Computed values

| formula | theory | remark | base-10 logarithm of the desorption rate constant in s⁻¹ at 200 °C | base-10 logarithm of the desorption rate constant in s⁻¹ at 300 °C | base-10 logarithm of the desorption rate constant in s⁻¹ at 400 °C |
|---|---|---|---|---|---|
| adsorbed F atom on RuAl(110) with mixed Al–Ru termination | detailed balance with unit sticking on optB88-vdW//rev-vdW-DF2 | the same calculation in rev-vdW-DF2 missed its lab check on binding energies | -36.2 | -27.4 | -21.2 |
| atomic F adsorbed on Al/Cu-terminated θ-CuAl2(101) | detailed balance with unit sticking on rev-vdW-DF2 | this method missed its lab check on binding energies | -43.4 | -33.3 | -26.3 |
| SiF2 on Ir(100) | detailed balance with unit sticking on RPBE//rev-vdW-DF2 | the same calculation in rev-vdW-DF2 missed its lab check on binding energies | -12.6 | -7.5 | -3.9 |
| AlF(N(CH3)2)2 adsorbed on the Al-terminated (110) surface of D0₂₃ ZrAl3 | detailed balance with unit sticking on r2SCAN+rVV10//rev-vdW-DF2 | the same calculation in rev-vdW-DF2 missed its lab check on binding energies | -14.9 | -8.9 | -4.7 |